First-principles data

* H₃PO₄-promoted aqueous-phase hydrolysis of the Si-Ge linkage in the SiH₂(GeH₃)-GeH₃ cluster representing SiGe, 3 extra explicit H2O, [etchant] = 1 M, direct route, no adduct: LC-ωPBE-D3(BJ)/SMD//B3LYP-D4 (remark: this method missed its lab check; a structure keeps a stray imaginary mode) intermediate free energy referenced to the free reactants (bond broken, entering group bonded to the centre, 25 °C) 139.6 kJ mol⁻¹
* w-Al₀.₆₇Sc₀.₃₃N:B with B at 8.33% of cation sites, (0001)-oriented film at +2% biaxial strain, single Al₂₈Sc₁₆B₄N₄₈ special quasirandom structure: r2SCAN+rVV10 Q_Bader(Al), mean 2.49 e, Q_Bader(Sc), mean 1.90 e, Q_Bader(B), mean 2.24 e, Q_Bader(N), mean -2.27 e
* Mo(C₆H₆)₂/β-Mo₂N(001) adsorption system, bare surface, non-dissociative adsorption, θ = 0.69 nm⁻²: r2SCAN+rVV10 (remark: partly dissociated, with a bond stretched by over 18%; the surface is metastable, as it has a lower form) adsorbate charge state from Bader charge analysis (net charge, electron gain negative) -1.50 e, ΔWF on adsorption -0.58 eV
* gaseous OsO⁻, quartet, anion of: osmium monoxide: ωB97X-D3(BJ) ZPE 0.059 eV, vibrational frequency (harmonic) 951 cm⁻¹
* gaseous ScCl3(NCMe), name: (acetonitrile)trichloroscandium: binary-encounter-Bethe (BEB) theory on Hartree-Fock orbitals with an ωB97M-V threshold (remark: not checked against measurements; Hartree-Fock's electronic state may differ from DFT's) Maxwellian electron-impact ionization rate coefficient at Te = 2 eV 3.4e-16 m³/s, Maxwellian electron-impact ionization rate coefficient at Te = 3 eV 3.3e-15 m³/s, Maxwellian electron-impact ionization rate coefficient at Te = 5 eV 2.4e-14 m³/s, Maxwellian electron-impact ionization rate coefficient at Te = 10 eV 1.3e-13 m³/s
* isolated Nb⁰–Au⁰ atom pair, collision: head-on, energy: CM frame, electronic state: lowest found: scalar-relativistic CCSD(T) (remark: not checked against measurements) apsis of the collision at 1 eV 1.955 Å, apsis of the collision at 3 eV 1.866 Å, apsis of the collision at 10 eV 1.687 Å, apsis of the collision at 30 eV 1.465 Å, apsis of the collision at 100 eV 1.201 Å, apsis of the collision at 300 eV 0.967 Å
* the reaction Si3H8* → SiH3SiH2SiH2* + H* on Si-terminated C49-TiSi2(021) (axes a < c < b): r2SCAN+rVV10//rev-vdW-DF2 (remark: not checked against measurements; an adsorbate has partly split) ΔE of reaction with adsorbates at infinite separation -0.83 eV
* amorphous InGaZnO4, O atom (bonded to 2 In, 1 Ga and 1 Zn; 3.03 Å from the defect) at an O vacancy (charge +2; the missing O was bonded to 1 Ga and 2 Zn; nearest metals Zn at 2.6 Å, Zn at 2.8 Å, Zn at 2.9 Å, Ga at 2.9 Å and Ga at 3.5 Å): r2SCAN (remark: such values missed their lab check; a learned potential made the glass) oxygen-17 quadrupolar coupling C_Q -4.73 MHz, electric field gradient asymmetry parameter 0.23
* P42/nmc tetragonal Hf₀.₅Zr₀.₅O₂, Mn on 3.12% of cation sites, compensating O vacancies on 1.56% of O sites, zero pressure, one Zr₁₆Hf₁₅MnO₆₃ SQS: r2SCAN+rVV10 (remark: not checked against measurements) minimum pseudocubic lattice parameter 5.068 Å, length of the middle pseudocubic axis 5.068 Å, longest cell edge in the pseudocubic setting 5.176 Å
* bare TiN(100), ordered monolayer of the phosphonic acid C11H25O3P (R-PO(OH)2 → RPO3H* + ½ H2, R = undecyl), 3.2 molecules per nm², 2 per cell: optB88-vdW on rev-vdW-DF2 geometries (remark: this kind of calculation missed its lab check; such changes were mostly too negative; noisy by about 0.05 eV) work function shift relative to the uncoated surface 0.36 eV
* N_O defect in a-In-Ga-O (In/Ga = 1/5), charge +1, as N bonded to an O, with O bonded to Ga at 1.98 Å, In at 2.15 Å, Ga at 2.19 Å, and N bonded to Ga at 1.93 Å, Ga at 2.03 Å, Ga at 2.10 Å: r2SCAN (remark: a learned potential made the glass) R_O-N 1.562 Å, wavenumber of the highest harmonic normal mode of the defect in a frozen host 770 cm⁻¹, AIM charge q(O) of that atom -0.91 e, AIM charge q(N) of that atom -0.97 e
* Ge_Ir defect 4.4 Å below the Ir(111) surface: rev-vdW-DF2 (remark: this method missed its lab check on pure metals) Ge_Ir defect formation energy with chemical potentials from solid Ge and solid Ir 0.63 eV
* Si–O bond cleavage in Si(OSiH₃)(OH)F-OSiH₃ (a cluster model of SiO₂) by OH⁻ in aqueous solution, 3 extra explicit H2O, [etchant] = 1 M, associative pathway: r2SCAN-D4/SMD//B3LYP-D4 (remark: this method missed its lab check; the change with temperature is unreliable) log10 of the reaction rate per bond in 1/s from the Eyring equation at 80 °C with 1 M etchant 4.7
* W(CO)₆/fluorinated w-ZnO(10-10) (11.9 F nm⁻²), non-dissociative adsorption, θ = 0.75 nm⁻²: RPBE-D3//r2SCAN+rVV10 (remark: not checked against measurements; the surface is metastable, as it has a lower form) E_slab+ads − E_slab − E_ads,free -0.54 eV
* near-interface N_O with added F in a-SiO₂/a-InGaZnO₄ (model 2), at a depth of 6.4 Å in amorphous InGaZnO₄ from interface 1: TASK (remark: one site in one model; the glass itself may hold the carrier; a nearby site is lower; a lower state of another sort isn't counted; includes a wider rearrangement of the stack; an unsure charge correction; the same calculation in HSE06 missed its lab check) ε(+4/+3) − E_VBM, a-InGaZnO₄ 0.44 eV
* a-Si:H (10% H, H₁₂Si₁₀₈ cell), reaction Si-Si + HF → Si-F + H-Si of one molecule with one Si-Si bond, at a 2.37 Å bond chosen as representative, where the Si under attack is bound to 4 Si and the departing Si to 4 Si, the latter's back bonds at 90°, 96° and 116° to the bond: r2SCAN+rVV10 (remark: this method missed its lab check on reaction energies; a learned potential made the glass; some cells of the glass have a lower form) reaction energy relative to the gas-phase molecule and the pristine glass (negative = exothermic) -0.47 eV
* atomic Cl adsorbed on Cu(111): detailed balance with unit sticking on RPBE//rev-vdW-DF2 (remark: the same calculation in rev-vdW-DF2 missed its lab check on binding energies) log10(k_des/s⁻¹) at 200 °C -15.4, log10(k_des/s⁻¹) at 300 °C -10.3, log10(k_des/s⁻¹) at 400 °C -6.7
* Si* + MoO₂Br₂* → SiBr* + MoO₂Br* on Si-terminated Mo₃Si(110): harmonic transition-state theory on rev-vdW-DF2 (remark: this method missed its lab check on barriers; the saddle has no imaginary mode on a rigid slab; the barrier may be too low, as DFT didn't follow the whole path) log10 of the forward rate constant in site⁻¹ s⁻¹ at 200 °C and unit coverages 1.9, log10 of the forward rate constant in site⁻¹ s⁻¹ at 300 °C and unit coverages 3.8, log10 of the forward rate constant in site⁻¹ s⁻¹ at 400 °C and unit coverages 5.1, log10 of the backward rate constant in site⁻¹ s⁻¹ at 300 °C and unit coverages 6.1
* (101)-oriented α-cristobalite SiO₂ with surface Si–H species at an areal density of 4.9 nm⁻², reaction BuSH → SBu* + H* (by S-H scission, opening one of the surface's Si-O bonds; BuSH = butanethiol), at a gas pressure of 10 Pa, in a 1.63 nm² simulation cell: transition-state theory on r2SCAN+rVV10 (remark: this method missed its lab check on sticking probabilities; with estimated vibrations) log10(A / s⁻¹) for the reaction from the adsorbed state at 250 °C 11.7, decadic logarithm of the rate coefficient in s⁻¹ for reaction out of the adsorbed state at 250 °C -5.3
* PtSi in Pnma, free-standing 0.62 nm diameter [001] nanowire, 12 atoms per repeat, as Pt6Si6: r2SCAN fraction of bulk bonds broken in the ideal cut (bond cutoff 2.9 Å) 42 %, fraction of undercoordinated atoms in the ideal bulk-cut structure 100 %
* RhAl in Pm-3m, #221, Rh randomly substituted for Al, 11.8 defects per 100 lattice sites, i.e. 24% of the Al sublattice, static lattice, directionally averaged: r2SCAN + Kubo-Greenwood on PBEsol geometries (remark: not checked against measurements; a cell changed shape, which a film might not allow) ρ_res 165 micro-ohm cm, ρ_res/c (c = defect concentration) 14 μΩ cm per % of sites
* RuSi in Pm-3m, in tension along [111], other stresses relaxed: RPBE (remark: past the first instability in r2SCAN) σ_true (tension, ε = 10%) 14.0 GPa, σ_true (tension, ε = 12.5%) 15.8 GPa, σ_true (tension, ε = 15%) 16.9 GPa, σ_true (tension, ε = 17.5%) 17.6 GPa, σ_true (tension, ε = 20%) 18.0 GPa, σ_true (tension, ε = 22.5%) 18.2 GPa
* Al₃V in I4/mmm, #139, antisite vanadium on the Al sublattice, D0_22 structure, Wyckoff multiplicity 4, site symmetry -4m2: r2SCAN + dilute-defect thermodynamics with r2SCAN vibrations (remark: not checked against measurements; uses lower magnetic states in which it wasn't relaxed) base-10 logarithm of the equilibrium number of defects per lattice site at 400 °C in the stoichiometric compound -11.7, base-10 logarithm of the equilibrium number of defects per lattice site at 400 °C in off-stoichiometric material with 0.2 at.% excess aluminum -21.1, base-10 logarithm of the equilibrium number of defects per lattice site at 400 °C in off-stoichiometric material with 0.2 at.% excess vanadium -4.5
* reaction of water with GeF₃-OSiH₃ (SiGe oxide cluster model) that breaks the Ge–O bond in aqueous solution, pure water, 3 explicit water molecules added, via the associative pathway: PBE0-D3(BJ)/SMD//B3LYP-D4 (remark: this method missed its lab check) Gibbs free energy of association of the separated reactants into the reactant complex at 25 °C 24.2 kJ mol⁻¹, relative free energy ΔG of the adduct IM1 at 25 °C (separated reactants taken as zero) -31.3 kJ mol⁻¹, ΔG of TS2 vs. separated reactants (Ge–O formation, 25 °C) -16.8 kJ mol⁻¹, free energy of intermediate 2 (an adduct) with respect to the isolated reactants at 25 °C -42.8 kJ mol⁻¹, Gibbs energy ΔG of transition state 3 (involving 2 hydrogen transfers) at 25 °C referenced to the reactants at infinite separation -18.2 kJ mol⁻¹, ΔG(INT3, adduct) vs. separated reactants at 25 °C -24.0 kJ mol⁻¹